Task: estimate the DFT (r2SCAN) result for a Zn atom (bonded to 4 O; 3.96 Å from the defect) at interstitial H (charge -1; as a hydroxyl; nearest metals Zn at 2.4 Å, In at 2.6 Å, In at 2.6 Å, In at 2.9 Å and Zn at 3.2 Å) in a-InGaZnO$_{4}$ at a low density of 4.75 g/cm³ (remark: such values missed their lab check; a learned potential made the glass; it may ionize in a larger cell; metals trap two of the electrons, and in HSE06 such forms are almost never as stable as charge +1).
Answer: ⁶⁷Zn quadrupole coupling constant (C_Q) 18.0 MHz and η (EFG) 0.85

Q: What does DFT (r2SCAN) give for rhodium in place of an titanium atom in amorphous Ti$_{47}$N$_{33}$O$_{20}$ (arithmetic mean over sites) (remark: not checked against measurements; a learned potential made the glass)?
A: The formation energy of the substitutional atom, bulk Rh and Ti references is 3.15 eV.

Task: estimate the DD-PBE0 on r2SCAN+rVV10 geometries result for Ba3Zr2O7 in I4/mmm (remark: functionals give different space groups).
Answer: calculated E$_{gap}$ 5.1 eV

Q: What does PBEsol ΔSCF on r2SCAN+rVV10 geometries give for a surface Cu atom (bonded to 9 Cu, and to N of the adsorbate; 0.1 Å above the adsorbate-free surface's top heavy atom; one of 2 alike) beside intact adsorbed ethylenediamine on clean Cu(111) (surface concentration Γ = 1.14 nm⁻²) (remark: its lab check passed, but had no case like this)?
A: The copper 2p3/2 electron binding energy below the Fermi level after calibration against a single experimental peak is 932.54 eV and the ΔBE(Cu 2p3/2) vs. the substrate peak is -0.27 eV.

Task: estimate the PBE0-D3(BJ)//ωB97X-D3(BJ) result for the gas-phase dissociation Sb(vinyl)2 → Sb(vinyl) + C2H3 (remark: not checked against measurements).
Answer: bond dissociation energy D_0 2.70 eV

Q: What does ωB97M-V//ωB97X-D3(BJ) give for the gas-phase oxidative addition Mo(CO)5 + Si2H6 → Mo(SiH3)2(CO)5 (remark: this method missed its lab check on transition metals' reaction enthalpies; the bond is only partly broken in the product)?
A: The ΔH$_{rxn}$ at 298 K is -74.0 kJ/mol, the ΔG$_{r}$ at 1 bar and 100 °C is -8.9 kJ/mol, the ΔG$_{r}$ at 1 bar and 200 °C is 8.6 kJ/mol, the ΔG$_{r}$ at 1 bar and 300 °C is 26.0 kJ/mol and the ΔG$_{r}$ at 1 bar and 400 °C is 43.2 kJ/mol.

Q: What does r2SCAN on HSE06 geometries give for Ti on Si's site in β-Si3N4 in P63/m (charge -2, spin 1, about Cs symmetry, nucleus: Si with 4 N at 1.67 to 1.76 Å, 3.32 Å from the atom with the most spin, mean of 2 alike) (remark: the isotropic part lacks core polarization)?
A: The ²⁹Si isotropic hyperfine coupling constant is -16.3 MHz and the b(²⁹Si) (A∥ = a + 2b) is -0.50 MHz.

Task: estimate the r2SCAN+rVV10 result for a C atom (in CH3; bonded to 3 H, and to 3 Co of the surface) of reacted AlMe2Cl (split into CH3Al (on Co), CH3 (on Co) and Cl (on Co)) on bare Co(0001) (coverage 1.19 per nm²) (remark: other products may be lower).
Answer: carbon–hydrogen bond length 1.11 Å, d(C–Co_surf) 2.16 Å and vertical offset Δz from the highest non-H atom of the pre-adsorption surface 1.7 Å

Q: What does r2SCAN+rVV10//rev-vdW-DF2 give for SiH$_{2}$Cl$_{2}$ adsorbed on the Si-terminated C54-TiSi$_{2}$(111) surface precovered with 8.8 Si atoms/nm² (1.36 nm² surface supercell) (remark: the same calculation in rev-vdW-DF2 missed its lab check on clean surfaces)?
A: The E$_{ad}$ (negative = bound) is -0.36 eV.

Q: What does ωB97M-V//ωB97X-D3(BJ) give for the gas-phase dissociation CHF2CN⁻ (much stretched) → CF2CN⁻ + H (parent molecule: difluoroacetonitrile) (remark: not checked against measurements; the ion is at best metastable; a dipole-bound anion wouldn't show in this basis)?
A: The ΔE$_{diss}$(0 K) is 1.89 eV.

Q: What does r2SCAN-D4//PBE0-D3(BJ) give for the gas-phase reaction MoOBr3 + SiH4 → Mo(O)HBr2 + SiH3Br (remark: not checked against measurements)?
A: The one-step activation enthalpy at 298 K relative to the separated reactants is 54.5 kJ/mol.

Task: estimate the DFT (r2SCAN) result for an extra N atom in amorphous WN (in one cell, at the most stable site, with nearby atoms W 2.00, W 2.09, W 2.17, W 2.23, W 2.33 Å away, without zero-point energy) (remark: not checked against measurements; a cell of the glass isn't fully settled; a learned potential made the glass).
Answer: E$_{sol}$ (most stable site, per atom, vs. N$_{2}$ gas) -0.64 eV